Simulation summary

PBE0 run on LaYSc2O6 [Pmc2_1, #26] finished: magnetic moment = 0.00 μB/atom
r2SCAN meta-GGA run on LaNiZn [P-62m, #189] finished: theoretical band gap = 0.00 eV
r2SCAN meta-GGA run on Th2Sc2SnSiC [C2/m, #12] finished: formation energy = -0.80 eV/atom
DFT-LDA run on La2Pt5B2 [P4/mmm], (113) surface finished: surface energy = 1.26 J/m2